Calculated properties

DFT (r2SCAN) gives the a-HfSiO4/CaLa interface (remark: a learned potential made the glass) a work function Φ of the detached electrode of 2.70 eV.
DFT (r2SCAN) gives the a-HfO2/Os3Ti interface (remark: a learned potential made the glass) a work function Φ of the detached electrode of 4.00 eV and an unrelaxed work of separation of 2.97 J m-2.
DFT (r2SCAN) gives the a-ZrO2/NbTi interface (remark: a learned potential made the glass) a work function Φ of the detached electrode of 3.69 eV and an unrelaxed work of separation of 4.07 J m-2.
DFT (r2SCAN) predicts that Pt3Os on amorphous HfSiO4 (remark: a learned potential made the glass) has a work function Φ of the detached electrode of 5.19 eV and an unrelaxed work of separation of 0.807 J m-2.
DFT (r2SCAN) predicts that the a-ZrO2/Os3Ti interface (remark: a learned potential made the glass) has a work function Φ of the detached electrode of 4.04 eV and an unrelaxed work of separation of 3.28 J m-2.
DFT (r2SCAN) gives the a-Al2O3/AlMg interface (remark: a learned potential made the glass) a work function Φ of the detached electrode of 3.54 eV and an unrelaxed work of separation of 1.64 J m-2.
DFT (r2SCAN) predicts that the a-HfSiO4/Ir3Be interface (remark: a learned potential made the glass) has a work function Φ of the detached electrode of 4.55 eV and an unrelaxed work of separation of 1.80 J m-2.
DFT (r2SCAN) gives the a-HfO2/barium monosilicide interface (remark: a learned potential made the glass) a work function Φ of the detached electrode of 2.31 eV and an unrelaxed work of separation of 2.00 J m-2.
DFT (r2SCAN) predicts that the a-Al2O3/Au3Ta interface (remark: a learned potential made the glass) has a work function Φ of the detached electrode of 4.68 eV and an unrelaxed work of separation of 0.788 J m-2.
DFT (r2SCAN) predicts that the a-HfSiO4/aluminum interface (remark: a learned potential made the glass) has a work function Φ of the detached electrode of 4.14 eV and an unrelaxed work of separation of 1.37 J m-2.
DFT (r2SCAN) predicts that the a-HfO2/CrMo interface (remark: a learned potential made the glass) has a work function Φ of the detached electrode of 4.02 eV and an unrelaxed work of separation of 2.74 J m-2.
DFT (r2SCAN) gives the a-ZrO2/HfOs interface (remark: a learned potential made the glass) a work function Φ of the detached electrode of 3.66 eV and an unrelaxed work of separation of 4.32 J m-2.
DFT (r2SCAN) predicts that Ir3Au on amorphous HfSiO4 (remark: a learned potential made the glass) has a work function Φ of the detached electrode of 4.94 eV and an unrelaxed work of separation of 0.565 J m-2.
DFT (r2SCAN) predicts that the a-HfO2/Au3Ba interface (remark: a learned potential made the glass) has a work function Φ of the detached electrode of 2.36 eV and an unrelaxed work of separation of 1.61 J m-2.
DFT (r2SCAN) gives Y3Ta on amorphous HfO2 (remark: a learned potential made the glass) a work function Φ of the detached electrode of 3.02 eV.
DFT (r2SCAN) gives ZnSi on amorphous Al2O3 (remark: a learned potential made the glass) a work function Φ of the detached electrode of 4.21 eV and an unrelaxed work of separation of 1.20 J m-2.
DFT (r2SCAN) predicts that the a-HfO2/Pt3Sb interface (remark: a learned potential made the glass) has a work function Φ of the detached electrode of 4.77 eV and an unrelaxed work of separation of 0.720 J m-2.
DFT (r2SCAN) predicts that the a-HfO2/iridium interface (remark: a learned potential made the glass) has a work function Φ of the detached electrode of 5.25 eV and an unrelaxed work of separation of 1.91 J m-2.
DFT (r2SCAN) gives NiTl on amorphous HfO2 (remark: a learned potential made the glass) a work function Φ of the detached electrode of 3.56 eV and an unrelaxed work of separation of 0.358 J m-2.
DFT (r2SCAN) predicts that the a-ZrO2/IrPt interface (remark: a learned potential made the glass) has a work function Φ of the detached electrode of 5.28 eV and an unrelaxed work of separation of 1.66 J m-2.
DFT (r2SCAN) predicts that Mg3Al on amorphous HfSiO4 (remark: a learned potential made the glass) has a work function Φ of the detached electrode of 3.50 eV.
DFT (r2SCAN) gives the a-HfO2/Mg3Al interface (remark: a learned potential made the glass) a work function Φ of the detached electrode of 3.54 eV.
DFT (r2SCAN) predicts that CaIr on amorphous HfO2 (remark: a learned potential made the glass) has a work function Φ of the detached electrode of 2.78 eV and an unrelaxed work of separation of 2.85 J m-2.
DFT (r2SCAN) predicts that the a-Al2O3/Au3Ir interface (remark: a learned potential made the glass) has a work function Φ of the detached electrode of 5.11 eV and an unrelaxed work of separation of 0.463 J m-2.